Ca2YbIn2H2 (I4/mmm) / r2SCAN+U / energy of the trivalent state above the divalent one 0.63 eV per ion / shrinkage in volume from the divalent to the trivalent state 3.8 %